Computed values

- monolayer WS2 stacked on monolayer GaTe: HSE06 with r²SCAN's spin-orbit shift theoretical Eg(GaTe) 2.11 eV, theoretical Eg(WS2) 2.04 eV
- In2Se3-tet on HfNCl: HSE06 with r²SCAN's spin-orbit shift theoretical Eg(HfNCl) 3.37 eV, theoretical Eg(In2Se3-tet) 1.50 eV
- monolayer SnS2 stacked on monolayer GaSe: HSE06 with r²SCAN's spin-orbit shift theoretical Eg(GaSe) 2.98 eV, theoretical Eg(SnS2) 2.46 eV
- monolayer WSSe stacked on monolayer ZrSSe: HSE06 with r²SCAN's spin-orbit shift theoretical Eg(ZrSSe) 1.38 eV, theoretical Eg(WSSe) 1.90 eV
- monolayer W0.5Mo0.5Te2 stacked on monolayer ZrNCl: HSE06 with r²SCAN's spin-orbit shift theoretical Eg(ZrNCl) 2.88 eV, theoretical Eg(Mo0.5W0.5Te2) 1.29 eV
- monolayer SnSe2 stacked on monolayer WSe2: HSE06 with r²SCAN's spin-orbit shift theoretical Eg(WSe2) 1.72 eV, theoretical Eg(SnSe2) 1.45 eV
- ZnPS3 on In2Se3-up: HSE06 with r²SCAN's spin-orbit shift theoretical Eg(In2Se3-up) 1.50 eV, theoretical Eg(ZnPS3) 3.43 eV
- monolayer GaS stacked on monolayer SiH: HSE06 with r²SCAN's spin-orbit shift theoretical Eg(SiH) 2.91 eV, theoretical Eg(GaS) 3.30 eV
- monolayer GaSe stacked on monolayer SbI3: HSE06 with r²SCAN's spin-orbit shift theoretical Eg(SbI3) 2.42 eV, theoretical Eg(GaSe) 2.98 eV
- monolayer SnO stacked on monolayer W0.5Mo0.5Se2: HSE06 with r²SCAN's spin-orbit shift theoretical Eg(Mo0.5W0.5Se2) 1.76 eV, theoretical Eg(SnO) 3.96 eV
- InOBr on TiNBr: HSE06 with r²SCAN's spin-orbit shift theoretical Eg(TiNBr) 1.60 eV, theoretical Eg(InOBr) 3.65 eV
- monolayer W0.5Mo0.5Se2 stacked on monolayer WSe2: HSE06 with r²SCAN's spin-orbit shift theoretical Eg(WSe2) 1.72 eV, theoretical Eg(Mo0.5W0.5Se2) 1.76 eV
- monolayer PtSe2 stacked on monolayer W0.25Mo0.75Se2: HSE06 with r²SCAN's spin-orbit shift theoretical Eg(Mo0.75W0.25Se2) 1.78 eV, theoretical Eg(PtSe2) 1.74 eV
- monolayer CF stacked on monolayer CdPSe3: HSE06 with r²SCAN's spin-orbit shift theoretical Eg(CdPSe3) 2.37 eV, theoretical Eg(CF) 4.91 eV
- monolayer arsenene stacked on monolayer HfNCl: HSE06 with r²SCAN's spin-orbit shift theoretical Eg(HfNCl) 3.37 eV, theoretical Eg(arsenene) 2.12 eV
- monolayer WSe2 stacked on monolayer PtTeSe: HSE06 with r²SCAN's spin-orbit shift theoretical Eg(PtTeSe) 1.13 eV, theoretical Eg(WSe2) 1.72 eV